Formula	Space group	Case	Functional	Remark	Result
orthorhombic ordered AgMg0.5Zn1.5	Cmcm, orthorhombic	-	DFT (LDA)	-	DOS near E_F (about ±0.4 eV) 0.208 states/eV per atom
tetragonal intermetallic PtNi3Al4	P4/mmm, tetragonal	-	DFT-PBEsol	-	DOS near E_F (about ±0.4 eV) 0.426 states/eV per atom
L12 FePd3	-	neutral Pd-site vacancy (VPd), 32-atom cell	DFT-PBEsol	-	DOS near E_F (about ±0.4 eV) 0.959 states/eV per atom; DOS spin polarization near E_F -44.33 %; total spin magnetic moment of the cell 33.19 Bohr magnetons; maximum atom-resolved spin moment 3.280 Bohr magnetons
Ti2CN	R-3m	B substituting for C, 1 in 7	DFT (LDA)	-	DOS near E_F (about ±0.4 eV) 0.300 states/eV per atom
trigonal NbVC (niobium vanadium carbide)	P3m1, trigonal	neutral interstitial B atom (B_i), 27-atom cell	r2SCAN+rVV10	-	DOS near E_F (about ±0.4 eV) 0.459 states/eV per atom
orthorhombic ordered Hf0.75Ti0.25C	Pmmm, orthorhombic	-	SCAN	-	DOS near E_F (about ±0.4 eV) 0.129 states/eV per atom
A15 PbNb3	-	neutral interstitial H atom (H_i), 32-atom cell	DFT (r2SCAN)	doubtful	DOS near E_F (about ±0.4 eV) 0.869 states/eV per atom
hexagonal ordered Ta0.5Nb0.5C	P-6, hexagonal	-	revTPSS	doubtful: the cell's symmetry or starting geometry may have kept it from a lower structure	DOS near E_F (about ±0.4 eV) 0.583 states/eV per atom
trigonal NbReSi (niobium rhenium silicide)	P31m, trigonal	neutral Si-site vacancy (VSi) (9-fold site), 27-atom cell	optB88-vdW	-	DOS near E_F (about ±0.4 eV) 0.459 states/eV per atom
β-tin Si	-	substitutional In (InSi), 3.12% In	GFN1-xTB (tight binding)	-	DOS near E_F (about ±0.4 eV) 0.461 states/eV per atom
rhombohedral Zr3TaC4 (zirconium tantalum carbide)	R-3m, rhombohedral	neutral Zr-site vacancy (VZr) (site 1 of 2), 32-atom cell	DFT (r2SCAN)	-	DOS near E_F (about ±0.4 eV) 0.229 states/eV per atom
fcc Pt	-	-	LAK	-	DOS near E_F (about ±0.4 eV) 1.492 states/eV per atom